PET-OMat-S (machine-learned potential) run on Zn2CdS3 (Imm2, No. 44), neutral sulfur monovacancy (next to 1 Cd and 3 Zn), relative to the pure elements, supercell of 30 atoms finished: energy of formation = 3.15 eV
SCAN+rVV10 run on InBiSb2Se6 (Cm, No. 8), sheet, 2L (remark: doubtful) finished: E_vac − E_VBM = 5.44 eV
r²SCAN run on ordered Hf0.5Zr0.25Ti0.25N (P4mm, No. 99), sulfur incorporated on the nitrogen sublattice (next to 1 Hf, 1 Ti and 4 Zr), 1/16 substitution finished: substitution energy E_sub = 3.22 eV
r²SCAN run on Mg9In2Sn (P4/mmm), neutral N interstitial, 24-atom cell, from the pure elements (remark: doubtful) finished: energy of formation = -2.00 eV
BEEF-vdW run on AgPtRh (P2/m, No. 10) finished: mean atomic volume = 16.0 Å^3/atom
HSE run on IrAsTe (0 0 1) surface (P2_13, No. 198), 9.2 Å thick film finished: mean nearest-neighbor separation = 2.470 Å, slab thickness between the outermost nuclei = 7.737 Å, minimum atomic pair distance r_min = 2.386 Å
DFT-LDA run on In3BiTe6, neutral indium monovacancy (5-fold site) in a sheet, relative to the pure elements, supercell of 40 atoms (remark: doubtful: it includes the strain energy of another functional's geometry) finished: energy of formation = 1.69 eV
r2SCAN+D3(BJ) run on CaSb2F12 (C2), sheet, 2 layers finished: E_vac − E_VBM = 11.23 eV